titanium disilicide (TiSi2) (Cmcm, No. 63), Si self-interstitial (Si_i), interstitial void site, not a split interstitial, lowest-energy configuration found; PBEsol + dilute-defect thermodynamics (remark: not checked against measurements); Arrhenius formation energy at 300 °C at exact stoichiometry 4.37 eV; apparent activation energy of defect formation at 300 °C for a 0.2 at.% Si excess 3.84 eV; apparent activation energy of defect formation at 300 °C for a 0.2 at.% Ti excess 5.12 eV
oxygen vacancy in amorphous In–Ga–Zn–O (In:Ga:Zn = 1:4:1), N = 174 atoms, sample 1; HSE06 (relaxed in HSE06) + transition-state theory with r2SCAN prefactors (remark: a learned potential made the glass; not checked against measurements; corrected for the glass's own relaxation; a lower path may be missing); log D (base 10, D in cm²/s) for the +2 charge state at 100 °C -33.2; log D (base 10, D in cm²/s) for the +2 charge state at 200 °C -26.8; log D (base 10, D in cm²/s) for the +2 charge state at 300 °C -22.7; log D (base 10, D in cm²/s) for the +2 charge state at 400 °C -19.7
m-HfO2 (space group P21/c) with substitutional La at 6.25% and Sc at 6.25% of cation sites plus charge-compensating vacancies at 3.12% of O sites, stress-free, Hf28La2Sc2O62 SQS supercell, one configuration; PBEsol (remark: not checked against measurements); shortest lattice parameter of the pseudocubic cell 5.139 Å; intermediate pseudocubic lattice parameter 5.191 Å; longest edge of the pseudocubic cell 5.280 Å
adsorbate-free Mo(110), S atom (bonded to 2 H, and to 2 Mo of the surface) of intact adsorbed H2S, adsorbed at an areal density of 0.89/nm²; r2SCAN on r2SCAN+rVV10 geometries (remark: at best metastable, as a reacted form is lower); Q_Bader of S (ground state) -0.22 e; final-state partial charge on S from Bader analysis, including the charge of the core hole -0.41 e; Bader electron gain ΔN of the adsorbate in response to core ionization (overestimates the transferred charge) 0.80
IGZO (InGaZnO4) (P2/m, No. 10), Sn–vacancy complex (Sn_Ga–V_Zn), Ga and Zn ordered in rows, charge -1, atom: O with 2 Ga at 1.83 to 1.84 Å and 1 Zn at 2.12 Å, 2.1 Å from the defect; HSE06 ΔSCF on r2SCAN geometries (remark: such values missed their lab check); oxygen 1s core-electron binding energy minus its value at the same site in the defect-free lattice -1.16 eV; O 1s BE shift referenced to the mean over O sites in the pristine host -0.89 eV
Y2Si2O7 (amorphous), reaction Y-O + HF → Y-F + H-O of one molecule with one Y-O bond, minimum over the sampled bonds of this type; PBE0-D3(BJ) on r2SCAN+rVV10 geometries (remark: the same calculation in r2SCAN+rVV10 missed its lab check on reaction energies; a learned potential made the glass; the search is unsure in glasses with a metal; the attacked bond doesn't fully break); reaction energy ΔE referenced to the isolated molecule and the bare glass, negative if favorable -2.23 eV
gas-phase reaction HfCpCl3 + cyclo[OSiH2OSiH2OSiH2] → Hf(OSiH2OSiH2OSiH2(cyclo[CHCHCHCHCH]))Cl3, second reactant: a molecular model of a siloxane ring of three Si; surface modeled: silica; r2SCAN-D4//ωB97X-D3(BJ) (remark: not checked against measurements; the new group bends back onto the metal, which a surface may not allow); enthalpy change from reactants to products at 298 K 49.0 kJ/mol
gas-phase dissociative ionization e⁻ + MoCp(allyl)(CO)2 → MoCp(CO)2 + allyl⁺ + 2 e⁻; r2SCAN-D4//ωB97X-D3(BJ) (remark: not checked against measurements); thermodynamic threshold (T = 0 K) 11.50 eV
bare Ru(0001), reaction RuO4 → RuO3* + O* at a full inhibitor layer of aniline (bound by aniline → C6H6N* + ½ H2; 1.9 per nm²), 1.57 nm² cell; rev-vdW-DF2//r2SCAN+rVV10 (remark: not checked against measurements); reaction energy from the separated reactants to the adsorbed products -5.26 eV
hydrolysis of the Si–N bond in the silicon nitride cluster model Si(NHSiH3)2(NH2)-NHSiH3 by water in aqueous solution, associative reaction in pure water with 3 more waters included explicitly; PBE0-D3(BJ)/SMD//B3LYP-D4 (remark: this method missed its lab check; in ωB97M-V/SMD it lies below a neighboring minimum, so is no barrier from that side); Gibbs free energy of TS3 (Si-N bond cleavage) relative to the separated reactants at 25 °C 25.6 kJ/mol
H interstitial in an amorphous In-Ga mixed oxide (In:Ga = 1:1 by moles of metal); r2SCAN (remark: a learned potential made the glass; not checked against measurements; the RPA puts such levels lower in energy); site-to-site spread (1σ) in the (+1/-1) defect level with only the hydride included in charge state -1 0.15 eV
zinc telluride (ZnTe) (F-43m, No. 216), Ta-on-Zn substitution (Ta_Zn); r2SCAN+rVV10; Q_Bader(Ta), q = +2 1.40 e; Q_Bader(Ta), q = +1 1.24 e; Q_Bader(Ta), q = 0 1.03 e; Q_Bader(Ta), q = -1 1.06 e
a-SiO2 with OH coverage of 4.1 nm⁻², C atom (in C4H10OSi; bonded to 2 H and 2 C) of the adsorbed product of the step O-H* + O-Si(nPr)(OMe)2* → (O)2Si(nPr)(OMe)* + MeOH (earlier: Si(nPr)(OMe)3 binds at O-H and loses OMe as MeOH), adsorbed at an areal density of 0.69/nm²; r2SCAN ΔSCF on r2SCAN+rVV10 geometries (remark: its lab check passed, but had no case like this; one small patch, and a learned potential made the glass; the surface is metastable, as it has a lower form; the product may have lower forms); C 1s binding energy (referenced to the vacuum level of the adsorbate-free surface, calibrated to one measured line) 290.84 eV
tantalum (Ta) (Im-3m, No. 229), free-standing (111) slab, 0.48 nm thick,, thickness 5 ML, temperature 300 K, current direction [1-21]; RPBE on rescaled r2SCAN geometries (remark: not checked against measurements; functionals differ widely on its moments); ballistic-limit G/W 4.63 G₀/nm; Sharvin conductance per unit cross section GSh/A 0.744 ×10¹⁵ S/m²; ballistic conductance per unit area normalised by its bulk value 0.438; ratio of electrical conductivity to that of the bulk for a common constant relaxation time 0.253
the gas-phase dissociative ionization e⁻ + Hf(CF3)Cl3 → HfCl3 + CF3⁺ + 2 e⁻; B2GP-PLYP-D3(BJ)//ωB97X-D3(BJ) (remark: not checked against measurements); thermodynamic threshold (T = 0 K) 12.21 eV
an O vacancy near the interface of amorphous SiO2 on amorphous InGaZnO4 (model 2), 5.7 Å into the amorphous SiO2 from interface 2; TASK (remark: one site in one model; the same calculation in HSE06 missed its lab check); defect level (+2/0) above EV of a-InGaZnO4 1.92 eV